Calculated properties

1. monoclinic HfO₂ in P2₁/c, aluminum–copper complex (Al_Hf–Cuᵢ), charge +3, spin 1/2, about C1 symmetry, nucleus: Al with 6 O at 1.85 to 2.18 Å and 1 Cu at 2.53 Å, part of the defect, 2.96 Å from the atom with the most spin: DFT-HSE06 ²⁷Al quadrupolar coupling constant 5.39 MHz, η_EFG 0.32, integrated spin magnetization in the atom's Voronoi volume -0.003 electrons, p-orbital spin population in the atom's PAW sphere -0.001 electrons, d-projected spin magnetization within the atom's PAW sphere -0.001 electrons
2. α-cristobalite SiO2(101) with 4.9 single silanols per nm², band of the O-H stretch of weakly hydrogen-bonded OH bonded to Si (2 modes per cell) at the reacting site after the step O-HfCl3* + O → O-HfOCl2* + Cl (earlier: HfCl4 binds at O-H and loses Cl as HCl), 1.6 nm² cell: rev-vdW-DF2 (remark: the product may have lower forms) average interatomic distance in the bonds that stretch 0.976 angstrom